Q: What does BEEF-vdW on rescaled rev-vdW-DF2 geometries give for C_Al in CuAl2(001) (θ phase, Al termination, depth 2.3 Å) (off-site relaxation of C) (remark: the same calculation in rev-vdW-DF2 missed its lab check on pure metals; a whole plane shifted sideways, so it may depend on the slab's size; metastable, as a structure with a displaced host atom lies lower)?
A: The ΔE_f(C_Al) vs. CH4(g) − 2 H2(g) and solid Al is 3.54 eV and the segregation energy relative to the equivalent site 4.7 Å below the surface (negative if this site is favored) is -0.09 eV.